Computed values

r²SCAN+rVV10 run on Si(110) covered with hydrogen except at the reacting site, band of the Si-H stretch of SiH bonded to three Si (one mode per cell) at the reacting site before the step SiH2Cl* → SiH* + HCl(g) (at two bonded surface atoms (Ge-SiH2Cl and Ge-H)), 1.3 nm² cell finished: wave number (harmonic) = 2133 1/cm, Morse estimate of the anharmonic vibrational wave number = 2053 1/cm, harmonic band position after H → D exchange = 1534 1/cm
harmonic transition-state theory on optB88-vdW//rev-vdW-DF2 run on the reaction CH2NCCH* → CH2NCC* + H* on Ni/Si-terminated NiSi(111) (remark: the same calculation in rev-vdW-DF2 missed its lab check on barriers; the surface itself rearranges; the barrier may be too low, as DFT didn't follow the whole path) finished: log10 kf(200 °C) in s⁻¹ = -3.5, log10 kf(300 °C) in s⁻¹ = -0.5, log10 kf(400 °C) in s⁻¹ = 1.5, log10 kb (s⁻¹ per site, unit coverages) at 300 °C = 2.3, log10 of the reactive sticking coefficient at 300 °C = 0.0
optB88-vdW//rev-vdW-DF2 run on H atom transfer from adsorbed Ti(CH3)Cl3 to the Si-terminated C54-TiSi2(111) surface, leaving Ti(CH2)Cl3* (remark: the same calculation in rev-vdW-DF2 missed its lab check) finished: intrinsic activation energy of the surface step, from the adsorbed reactant = 1.08 eV, transition-state energy relative to the gas-phase reactant = -0.06 eV
r²SCAN+rVV10 run on w-Al0.75Sc0.25N(0001) capacitor (Ni(111) electrodes, shorted, V = 0), 8 cation planes thick, ordered alloy with zigzag chains of the rarer cation, fcc Ni strained to fit the film, abrupt single-domain model, planes counted from the interface that the polarization points away from (remark: not checked against measurements) finished: cation–anion polar displacement along the film normal in cation plane 7 = 0.56 Å, cation–anion polar displacement along the film normal in cation plane 8 = 0.60 Å
r2SCAN meta-GGA run on a-In-Ga-Zn-O (In:Ga:Zn = 4:2:3) containing an H_i defect, Fermi level at the conduction band minimum, against ½H2 (remark: a learned potential made the glass; not checked against measurements; some of its traps are shallow in r2SCAN, and may ionise in a larger cell) finished: formation energy standard deviation among defect sites, charge -1 = 0.38 eV
transition-state theory on r²SCAN+rVV10 run on amorphous HfO2 with 6.7×10¹⁴ OH/cm², H2O adsorbed on a full inhibitor layer of ethanol (bound by EtOH + OH* → C2H5O* + H2O; 5.9 per nm²), 1.19 nm² cell (remark: this method missed its lab check on layers' densities and losses; one patch of a glass that a learned potential made; the reference surface relaxed to a lower form) finished: Arrhenius activation energy for molecular desorption (250 °C) = 1.02 eV, log10 of the prefactor of molecular desorption in s⁻¹ at 250 °C = 16.6, 150 °C rate constant for desorption as the intact molecule, as log10(k/s⁻¹) = 4.4, 250 °C rate constant for desorption as the intact molecule, as log10(k/s⁻¹) = 6.7, 350 °C rate constant for desorption as the intact molecule, as log10(k/s⁻¹) = 8.3, 450 °C rate constant for desorption as the intact molecule, as log10(k/s⁻¹) = 9.4
PBEsol + harmonic transition-state theory on rescaled r²SCAN geometries and vibrations run on Al in Fm-3m, B diffusing interstitially (remark: the same calculation in r2SCAN missed its lab check on diffusivities) finished: log₁₀[D(100 °C)/(m² s⁻¹)] = -17.5, log₁₀[D(400 °C)/(m² s⁻¹)] = -12.2, log₁₀[D(800 °C)/(m² s⁻¹)] = -9.7, diffusion Ea (local Arrhenius slope, 400 °C) = 0.88 eV, common logarithm of the diffusion frequency factor D₀ in m²/s at 400 °C = -5.6
ωB97M-V/SMD//B3LYP-D4 run on Al-O bond breaking by H3PO4(aq) in Al2O3 modeled as an Al(OH)F(H2O)-OAl(OH)2(H2O) cluster, 3 further explicit waters, etchant at 1 mol/L, a path on which the metal first binds the new group (remark: this method missed its lab check; the change with temperature is unreliable; the metal has fewer neighbors than in many solids, so may react far more easily than its film; the metal may hold too few waters; ωB97M-V's barriers on metals are below measured ones; forms with a further bridge, which can be much lower, were left out) finished: Gibbs free energy barrier at 80 °C (largest rise from the reactants or any preceding minimum) = 45.6 kJ/mol, base-10 logarithm of the per-bond Eyring rate in s⁻¹ at 80 °C and an etchant concentration of 1 mol L⁻¹ = 6.1, Gibbs free energy barrier at 160 °C (largest rise from the reactants or any preceding minimum) = 45.0 kJ/mol, base-10 logarithm of the per-bond Eyring rate in s⁻¹ at 160 °C and an etchant concentration of 1 mol L⁻¹ = 7.5
r²SCAN+rVV10 run on Hf(OMe)4 adsorbed on Ru(0001), with a full layer of H in fcc hollows, coverage 0.99 per nm², intact finished: shortest non-bonded adsorbate Hf to surface H distance = 2.95 Å, largest change in hafnium-oxygen bond length on adsorption = 0.017 Å
rev-vdW-DF2 run on Hf(OtBu)4 adsorbed on bare Mo(110), coverage 0.65 per nm², intact (remark: the same calculation in r2SCAN+rVV10 missed its lab check) finished: adsorption energy, negative when adsorption is favourable = -2.64 eV
rev-vdW-DF2 run on one chlorine atom incorporated on the silicon sublattice in the outermost plane of the silicon-terminated (110) face of Mo3Si, Cl relaxes off the site finished: vertical offset of Cl above the highest atoms of the clean substrate = 1.25 Å, displacement Δr of Cl from its nominal lattice site = 1.69 Å, shortest Cl–Mo distance = 2.50 Å, Bader charge on Cl = -0.58 e, largest atomic displacement in the host lattice = 0.15 Å
RPBE ΔSCF on r²SCAN+rVV10 geometries run on Ir(111), with a quarter layer of O in fcc hollows (2×2), C atom (bonded to 3 H and N; one of 8 alike) of intact adsorbed Zr(NMe2)4, coverage 0.98 per nm² (remark: not checked against measurements) finished: C 1s BE shift (adsorbate-free surface WF added, ref. C bonded to 3 H and N in TDMAZ gas) = -0.83 eV